Computed values

1. GaAlP₂ (P3m1, trigonal), -2% [0001] uniaxial strain: PBEsol ⟨ε⊥⟩ 0.405 %
2. hcp Ag (P63/mmc), +1% uniaxial strain along [1-100]: PBEsol ⟨ε⊥⟩ -0.356 %
3. wurtzite InN, +1.2% [11-20] uniaxial strain: PBEsol ⟨ε⊥⟩ -0.390 %
4. wurtzite AlN, +2% [11-20] uniaxial strain: PBEsol ⟨ε⊥⟩ -0.527 %
5. MgZnO₂ (P3m1, trigonal), +4.5% [0001] uniaxial strain: PBEsol ⟨ε⊥⟩ -1.317 %
6. InGaN₂ (R3m, rhombohedral), +1% [0001] uniaxial strain: PBEsol ⟨ε⊥⟩ -0.236 %